Crystal	Symmetry	System	Theory	Remark	p-orbital spin population in the atom's PAW sphere [electrons]
monoclinic HfO2	-	C-Lu pair (C_O–Lu_Hf), charge 0, spin 1/2, on the O site with 3 Hf at a mean 2.08 Å, about C1 symmetry, nucleus: O with 1 C at 1.47 Å and 3 Hf at 2.21 to 2.22 Å, 1.47 Å from the atom with the most spin	HSE06	-	0.040
corundum (Al2O3)	-	Ga-Cu pair (Ga_Al–Cu_i), charge +3, spin 1, about C1 symmetry, nucleus: O with 4 Al at 1.91 to 2.12 Å and 1 Cu at 1.92 Å, 1.92 Å from the atom with the most spin, the lower in isotropic coupling's size of 2 such	HSE06	-	0.136
monoclinic ZrO2	P21/c	Al-Si pair (Al_Zr–Si_Zr), charge 0, spin 1/2, about C1 symmetry, nucleus: O with 4 Zr at 2.14 to 2.36 Å, 2.51 Å from the atom with the most spin	HSE06	a lower, rearranged state exists	0.031
wurtzite AlN	P63mc	Si on Al's site next to a vacancy of Al, charge +1, spin 3/2, about C1 symmetry, nucleus: N with 3 Al at 1.87 to 1.89 Å, with the most spin	HSE06	the ground state is unsure	0.522
HfZrO4	Pc	Al-Si pair (Al_Zr–Si_Hf), polar orthorhombic phase, Hf and Zr in alternate (001) planes, charge 0, spin 1/2, about C1 symmetry, nucleus: O with 1 Si at 1.86 Å, 1 Hf at 2.10 Å and 1 Zr at 2.25 Å, 2.23 Å from the atom with the most spin	HSE06	a lower, rearranged state exists	0.204